DFT results

crystal & space group & system & theory & remark & formation energy E$_f$ [eV] \\
\hline
γ-gadolinium trihydride & - & $\mathrm{V_{H}}^{0}$ (5-fold site), 24-atom cell, Gd-rich & HSE06 & doubtful: it includes the strain energy of another functional's geometry & -0.1 \\
Cu5ZnO8 & F-43m & neutral O interstitial, 28-atom cell, from the pure elements & r2SCAN+D4 & doubtful: it includes the strain energy of another functional's geometry & 1.5 \\
trigonal HfZrTa$_2$Te$_8$ (hafnium zirconium tantalum telluride) & P$\bar{3}$m1 & $\mathrm{V_{Ta}}^{0}$, 36-atom cell, from the pure elements & vdW-DF & doubtful: it includes the strain energy of another functional's geometry & 1.2 \\
tetragonal Mg-Rh-Ni compound Mg$_4$RhNi & P4/mmm & $\mathrm{V_{Ni}}^{0}$, 24-atom cell, from the pure elements & MACE-MPA-0 (machine-learned potential) & - & 0.7 \\
TaCuAl6 & P4/mmm & neutral Al-on-Ta antisite, 32-atom cell, from the pure elements & r2SCAN-L & doubtful: it includes the strain energy of another functional's geometry & 0.8 \\
trigonal C2 N2 Nb3 Ta5 & P3m1 & $\mathrm{V_{C}}^{0}$ (site 2 of 2), 48-atom cell, from the pure elements & PBEsol & - & 3.0 \\
orthorhombic In$_3$AlN$_4$ (indium aluminum nitride) & Pmm2 & $\mathrm{V_{Al}}^{0}$, 32-atom cell, from the pure elements & HSE06 & doubtful: it includes the strain energy of another functional's geometry & 9.3 \\
tetragonal Ca2 Li1 N1 Se1 & P4/mmm & $\mathrm{V_{N}}^{0}$, 40-atom cell, from the pure elements & HSE06 & doubtful: it includes the strain energy of another functional's geometry & 3.5 \\
MgCdZn4S6 & R3m & neutral Zn-on-Cd antisite, 48-atom cell, from the pure elements & HSE06 & doubtful: it includes the strain energy of another functional's geometry & -0.6 \\
Ba3Zn2Sn2 & C2/m & neutral Sn interstitial, 28-atom cell, from the pure elements & PBEsol & - & -0.5 \\
FeIr3Zn2 & Cmmm & neutral Zn-on-Fe antisite, 36-atom cell, from the pure elements & PET-OMat-S (machine-learned potential) & - & -0.2 \\
triclinic Cd1 Hg7 S3 Te5 & P1 & $\mathrm{V_{Hg}}^{0}$ (site 4 of 7), 32-atom cell, from the pure elements & r2SCAN+D3(BJ) & doubtful: it includes the strain energy of another functional's geometry & 1.8 \\